First-principles data

Within DFT-HSE06, the AlGaNP(110) surface (space group Pmc2$_1$) (12.1 Å thin film) is found to have an average nearest-neighbor distance of 1.988 angstrom, a film thickness measured between the outermost atomic centers of 10.96 angstrom and a closest atom–atom distance of 1.765 angstrom. Within DFT-HSE06, the Ti$_2$ScN$_2$(010) surface (space group Immm) (4.1 Å thin film) is found to have a mean density of states in a window of roughly ±0.2 eV centred on E$_F$ of 0.365 states/eV per atom.